First-principles data

| Crystal | Space group | Method | Remark | Heat of formation [eV per atom] | expt. |
|---|---|---|---|---|---|
| monoclinic Sn2As2Te5 | Cm | DFT-LDA | - | -0.06 | - |
| monoclinic Hf2PtS4Te2 | Cm | rVV10 | - | -0.97 | - |
| cubic AuIn2 | Fm-3m | RPA@r2SCAN | - | -0.24 | formation enthalpy -18 kcal/mol (298.15 K) |
| tetragonal Co2PtNiAl2 | P4mm | PET-OMat-S (machine-learned potential) | - | -0.42 | - |
| orthorhombic Mn2Fe2In3Ga | Fmmm | SevenNet-l3i5 (machine-learned potential) | not the ground state; doubtful: it relaxed to a cell whose proportions differ from the given one's by over 8% | 0.21 | - |
| hexagonal Sr2NiCuAs2 | P-6m2 | r2SCAN meta-GGA | - | -0.91 | - |
| monoclinic Bi2Te5 | C2/m | rVV10 | - | -0.03 | - |
| BaTiRuAs2 | I-4m2 | SCAN | doubtful: it includes the strain energy of another functional's geometry | -0.96 | - |
| rhombohedral CdTl4P4S | R3m | PET-OMAD-S (machine-learned potential) | - | 0.06 | - |
| tetragonal V2Ru3In | P4/mmm | r2SCAN+rVV10 | - | -0.31 | - |
| cubic HfRuIrGa | F-43m | TM | - | -0.83 | - |
| cubic Cu6Zn2N | Fm-3m | rev-vdW-DF2 | - | 0.13 | - |
| rhombohedral NaZnTeH | R-3m | PET-OMat-S+D3(BJ) (machine-learned potential) | - | -0.44 | - |
| cubic ScRhSe | F-43m | RPA@r2SCAN | - | -1.08 | - |
| monoclinic Rh4As4Se3S | Cm | DFT (PBEsol) | - | -0.60 | - |
| cubic La3Cd | Pm-3m | HSE06 hybrid DFT | doubtful: it includes the strain energy of another functional's geometry | -0.12 | - |
| rhombohedral Ba2CoSn | R3m | DFT (PBEsol) | - | -0.16 | - |
| rhombohedral Ca2Rh3Li | R-3m | PET-OMat-S (machine-learned potential) | - | -0.35 | - |
| cubic PdAl2 | Fm-3m | DFT (PBEsol) | - | -0.61 | - |
| monoclinic CsRb3AuI2Cl | Pm | DFT (PBEsol) | - | -1.33 | - |
| orthorhombic HfWSi | Pnma | HSE06 hybrid DFT | - | -0.67 | - |
| orthorhombic AlNbO4 | Cmmm | DFT (PBEsol) | - | -2.83 | - |
| hexagonal SnHgSe2 | P6_3mc | HSE06 hybrid DFT | doubtful: it includes the strain energy of another functional's geometry | -0.22 | - |
| stannite Cu2ZnSiTe4 | I-42m | r2SCAN meta-GGA | - | -0.23 | - |